Calculated properties

According to PBE-D4, the Hofmann-type MOF Ni(aminopyrazine)[Pt(CN)4] at a strain of −1.5% has a magnitude of the SO2 adsorption energy of 74.4 kJ mol⁻¹, a magnitude of the CO2 adsorption energy of 40.7 kJ mol⁻¹, a diameter of the largest sphere that can pass through the pores of 3.7 Å and a porosity of 46.9 %.